Simulation summary

compound & space group & case & theory & remark & result \\
\hline
Co4Ni4Pd & I4/mmm & - & phonons alone in PBEsol, with the spins held in order, at 300 K & - & electronic mean free path ℓ (300 K, phonon scattering only) 66.1 nm; ρph(300 K) 2.31 uOhm cm \\
K4AgAu & I422 & (332) surface & GGA-PBEsol & - & WF 2.2 eV \\
PbPt2Te3 & P-3m1 & - & r2SCAN, intrinsic part, bands filled at 300 K & - & intrinsic spin Hall conductivity calculated with r²SCAN 86 ħ/e S/cm; SHC for spin along the spin-current direction (r2SCAN) 130 ħ/e S/cm \\
AuAlSnTe4 & I-4 & - & HSE06+D3 & - & calculated direct gap Eg^dir 0.87 eV; volumetric mass density 6.64 g/cm³ \\
Cu2InBSe4 & I-4 & - & perturbation theory (r2SCAN) & - & electronic contribution to the dielectric constant as entered in AMSET 9.3 \\
Na3Li3Lu4O9 & P2_1/m & - & r2SCAN, on the structure from HSE06 & - & r2SCAN electronic dielectric constant ε∞ 3.36 \\
KMnZrF7 & C2/m & - & r2SCAN+U+rVV10 & the magnetic order is undecided & site magnetic moment (max.) 4.27 μB; magnetic polarization J 0.00 T; energy by which FM order is favored over the best competing order 0.0 meV per magnetic atom \\
MnPtO4 & P2_12_12 & double counting: following, bands: pbesol, kelvin: 600, wavelength: 633 & PBEsol+DMFT at 600 K with no U on the anions, paramagnetic, at long wavelengths & - & n(ω→0) from DMFT 3.43 \\
TmRu2 & P63/mmc & no spin & r²SCAN & - & B0 190 GPa \\
RbBaSb & Pnma & - & r²SCAN & - & volumetric mass density 4.36 g/cm³; formation energy with respect to competing phases 81 meV per atom; cohesive energy per atom 2.70 eV per atom \\
WCo2 & Cmcm & no spin & r²SCAN & - & formation energy 0.2 eV per atom \\
Zn10Si9As12P4Te4 & I-4 & - & r2SCANh & - & calculated E_gap 1.9 eV \\
Ni2CrWO8 & Amm2 & - & r²SCAN & - & elastic shear modulus 51 GPa; tensile modulus 126 GPa \\
W2C & Pbcn & - & the bands' velocities (r2SCAN, with PBEsol's spin-orbit correction) & - & ħω_p (r2SCAN, incl. any SOC correction) 4.34 eV \\
Gd2CuMnO6 & P2_1/m & - & r2SCAN+U & - & formation energy -2.7 eV per atom \\
HgPo & Fm-3m & - & r2SCAN+rVV10 & - & magnetic moment per atom 0.0 μB per atom \\